Computed values

H at the Σ11 (332)[1-10] symmetric tilt grain boundary in fcc Cu, solute in interstitial positions, 3.34 per nm² of boundary area by PBEsol + Landauer transport (remark: the same calculation in r2SCAN missed its lab check on pure metals' clean boundaries; may not be converged) -> specific resistance added to the clean boundary's 0.065 fΩ m², specific resistance 0.246 fΩ m², mean electron reflection probability 21.7 %, Landauer conductance per area 0.8796 ×10¹⁵ S/m²
O at the Σ3 (112)[1-10] symmetric tilt grain boundary (coherent twin) in bcc W, solute in interstitial positions, 8.13 per nm² of boundary area by PBEsol with spin–orbit coupling + Landauer transport (remark: the same calculation in r2SCAN missed its lab check on pure metals' clean boundaries; may not be converged) -> specific resistance added to the clean boundary's 0.65 fΩ m², specific resistance 1.84 fΩ m², mean electron reflection probability 59.0 %, Landauer conductance per area 0.3205 ×10¹⁵ S/m²
tin at the (001) twist boundary (Σ5) of fcc iridium, solute in place of Ir, solute density per area 2.71 nm⁻² by LAK + Landauer transport (remark: the same calculation in r2SCAN missed its lab check on pure metals' clean boundaries; may not be converged) -> specific resistance added to the clean boundary's 0.363 fΩ m², specific resistance 0.987 fΩ m², mean electron reflection probability 66.3 %, Landauer conductance per area 0.6717 ×10¹⁵ S/m²
Mg substituting for Ti at the (113) twin boundary in C54 TiSi2, 1.4 solutes/nm², a < b < c setting by LAK + Landauer transport (remark: the same calculation in r2SCAN missed its lab check on pure metals' clean boundaries; may not be converged) -> specific resistance added to the clean boundary's 0.37 fΩ m², specific resistance 2.03 fΩ m², mean electron reflection probability 55.0 %, Landauer conductance per area 0.2717 ×10¹⁵ S/m²
Ag solute at the bcc Mo Σ17(530)[001] STGB, solute in place of Mo, solute density per area 3.46 nm⁻² by LAK + Landauer transport (remark: the same calculation in r2SCAN missed its lab check on pure metals' clean boundaries; may not be converged) -> specific resistance added to the clean boundary's 0.057 fΩ m², specific resistance 0.993 fΩ m², mean electron reflection probability 53.5 %, Landauer conductance per area 0.5382 ×10¹⁵ S/m²
Cu at the Σ3 (111)[1-10] symmetric tilt grain boundary (coherent twin) in fcc Al, substituting for Al, 7.24 solute atoms per nm² by PBEsol + Landauer transport (remark: the same calculation in r2SCAN missed its lab check on pure metals' clean boundaries; the solute hardly binds there; the solute's site lies off the boundary plane; may not be converged) -> specific resistance added to the clean boundary's 0.1 fΩ m², specific resistance 0.231 fΩ m², mean electron reflection probability 25.4 %, Landauer conductance per area 1.097 ×10¹⁵ S/m²
Zn substituting for Al at the Σ3 (111)[1-10] symmetric tilt grain boundary in CsCl-type RuAl, 1.62 solute atoms per nm² by PBEsol + Landauer transport (remark: the same calculation in r2SCAN missed its lab check on pure metals' clean boundaries; may not be converged) -> specific resistance added to the clean boundary's -0.050 fΩ m², specific resistance 1.45 fΩ m², mean electron reflection probability 66.7 %, Landauer conductance per area 0.4613 ×10¹⁵ S/m²
Co substituting for Sc at the Σ11 (113)[1-10] symmetric tilt grain boundary in L12 Al3Sc, 0.9 solute atoms per nm² by LDA + Landauer transport (remark: the same calculation in r2SCAN missed its lab check on pure metals' clean boundaries; the functionals differ widely on the added resistance; what a magnetic solute adds depends strongly on the functional; the functionals differ on the solute's moment; may not be converged; its magnetic state is unsure) -> specific resistance added to the clean boundary's 0 fΩ m², specific resistance 1.71 fΩ m², mean electron reflection probability 49.6 %, Landauer conductance per area 0.2891 ×10¹⁵ S/m²
S at a (11-22)[1-100] STGB in hcp Ru, solute in place of Ru, solute density per area 4.23 nm⁻² by r²SCAN + Landauer transport (remark: this method missed its lab check on pure metals' clean boundaries; may not be converged) -> specific resistance added to the clean boundary's 0.345 fΩ m², specific resistance 0.737 fΩ m², mean electron reflection probability 55.3 %, Landauer conductance per area 0.7499 ×10¹⁵ S/m²
Cl substituting for Al at the Σ5 (310)[001] symmetric tilt grain boundary in θ-CuAl2, 2.2 solutes per nm² of boundary by PBEsol + Landauer transport (remark: the same calculation in r2SCAN missed its lab check on pure metals' clean boundaries; may include another fault beside the boundary; may not be converged) -> specific resistance added to the clean boundary's 0.306 fΩ m², specific resistance 0.753 fΩ m², mean electron reflection probability 41.8 %, Landauer conductance per area 0.5559 ×10¹⁵ S/m²
P replacing Si at the Σ = 9 (221)[1-10] symmetrical tilt grain boundary in C1 (fluorite) CoSi2, 2.36 solutes per nm² of boundary by PBEsol + Landauer transport (remark: the same calculation in r2SCAN missed its lab check on pure metals' clean boundaries; may not be converged) -> specific resistance added to the clean boundary's -0.1 fΩ m², specific resistance 1.79 fΩ m², mean electron reflection probability 59.5 %, Landauer conductance per area 0.3320 ×10¹⁵ S/m²
oxygen at the (001) twist boundary (Σ5) of fcc rhodium, solute in interstitial positions, 1.38 per nm² of boundary area by r²SCAN + Landauer transport (remark: this method missed its lab check on pure metals' clean boundaries; may not be converged) -> specific resistance added to the clean boundary's 0.007 fΩ m², specific resistance 0.405 fΩ m², mean electron reflection probability 49.1 %, Landauer conductance per area 1.211 ×10¹⁵ S/m²
Ru replacing Ni at a (111) twin boundary in NiSi (MnP-type), 2.63 solutes per nm² of boundary by PBEsol + Landauer transport (remark: the same calculation in r2SCAN missed its lab check on pure metals' clean boundaries; may not be converged) -> specific resistance added to the clean boundary's 0.030 fΩ m², specific resistance 1.50 fΩ m², mean electron reflection probability 48.2 %, Landauer conductance per area 0.3219 ×10¹⁵ S/m²
Cu substituting for Al at the Σ5 (210)[001] symmetric tilt grain boundary in CsCl-type NiAl, 5.45 solute atoms per nm² by r²SCAN + Landauer transport (remark: this method missed its lab check on pure metals' clean boundaries; may not be converged) -> specific resistance added to the clean boundary's 0.15 fΩ m², specific resistance 0.968 fΩ m², mean electron reflection probability 49.6 %, Landauer conductance per area 0.5126 ×10¹⁵ S/m²